crystal; space group; method; result
C10H14B2CdCl4N2O4; P-1; r2SCAN+rVV10; CBM effective mass 33.00 m_0
Cr3 O14 P4; P21/c; r2SCAN+U; "mean Cr Bader volume 8.7 Å³; mean P Bader volume 2.8 Å³; mean O Bader volume 14.6 Å³"
La2Ni4InGe3; P-4m2; r²SCAN; ρλ product along the least favorable axis 24.5 ×10⁻¹⁶ Ω m²
Bi1 N2 S1 Zr4; P-6m2; r²SCAN; ΔEf -1.4 eV/atom
Ca1 Ga2 Ni3; P6/mmm; r²SCAN; "mean Ca Bader volume 13.1 Å³; mean Ni Bader volume 15.5 Å³; mean Ga Bader volume 14.6 Å³"
Ca1 Cu1 Ge2 Zn1; I-4m2; r²SCAN; "ε″ (interband, 3 eV) 19; ε″ (interband, 5 eV) 8.8"
At1 O2 Pb1 Sb1; Cmcm; r²SCAN; ΔEf -1.1 eV/atom
As2 Pt1 Sc6 Se3; C2/m; r²SCAN; "occupation n_3d per Sc atom 1.8; Sc 3d-band center vs. EF (occupied states) -2.97 eV; occupation n_5d per Pt atom 9.0; Pt 5d-band center vs. EF (occupied states) -3.79 eV; occupation n_4s per As atom 1.6; As 4s-band center vs. EF (occupied states) -11.46 eV"
Al5 Sc4 Zr1; P4/mmm; r²SCAN; "width of the hyperbolic frequency range 0.00 eV; mean interband ε″ (800–2500 nm) 25"
Al2 N1 Ni1 Zr3; Fd-3m; r²SCAN; "wavelength of the reflectance dip 440 nm; R at the reflectance dip 39 %"
Cu4 La4 O4 S1 Se3; P4mm; r2SCAN + spin-orbit coupling; "magnitude of the valence-band spin splitting 0.00 meV; spin-splitting energy ΔE (CB) 0.00 meV"
Cl6 Tl1 V1 Y1; P-31c; r2SCAN+U+rVV10; net magnetic moment μ 0.0 Bohr magnetons per atom